Crystal, Symmetry, System, Functional, Remark, Energy of substitution [eV]
LiTi3S6, "P-3m1, #164", "zirconium-for-titanium substitution (Zr_Ti) (site 1 of 2), 1 in every 12 substituted", optB88-vdW, doubtful: it includes the strain energy of another functional's geometry, -0.49